Compound & Symmetry & System & Method & Remark & Result \\
\hline
4H-SiC & P63mc & Mn on Si's site, 4H polytype, charge -1, spin 2, on the quasi-cubic site of Si, about Cs symmetry, nucleus: Mn with 4 C at 2.01 to 2.04 Å, part of the defect and with the most spin & hybrid DFT (HSE06) & not checked against measurements & ⁵⁵Mn NQCC (eQV_zz/h) 91.2 MHz; electric field gradient asymmetry parameter 0.40 \\
monoclinic HfO2 & P21/c & Mn on Hf's site, charge -2, spin 5/2, about C1 symmetry, nucleus: Mn with 7 O at 2.09 to 2.44 Å, part of the defect and with the most spin & PBEsol on HSE06 geometries & not checked against measurements & ⁵⁵Mn NQCC (eQV_zz/h) 15.9 MHz \\
monoclinic ZnGaInO$_{4}$ & P2/m & Mn on the Ga site, Ga and Zn ordered in rows, charge +1, spin 3/2, about Cs symmetry, nucleus: Mn with 5 O at 1.78 to 2.02 Å, part of the defect and with the most spin & DD-PBE0 on HSE06 geometries & not checked against measurements & ⁵⁵Mn NQCC (eQV_zz/h) 40.2 MHz \\
bixbyite In$_{2}$O$_{3}$ & - & Mn on the In site, charge +1, spin 3/2, on the In site with 6 O at a mean 2.18 Å, about S6 symmetry, nucleus: Mn with 6 O at 1.96 Å, part of the defect and with the most spin & hybrid DFT (HSE06) & not checked against measurements & ⁵⁵Mn NQCC (eQV_zz/h) 10.8 MHz; electric field gradient asymmetry parameter 0.00 \\
diamond cubic Si & Fd-3m & Mn on Si's site, charge +1, spin 1, about Td symmetry, nucleus: Mn with 4 Si at 2.48 to 2.49 Å, part of the defect and with the most spin & DD-PBE0 on HSE06 geometries & not checked against measurements; may be spin-contaminated & ⁵⁵Mn NQCC (eQV_zz/h) 0.00 MHz \\